CeYSeS (R3m) by r2SCAN => L* 75, CIE a* -2, CIE 1976 b* coordinate 23, CIELAB chroma C* 23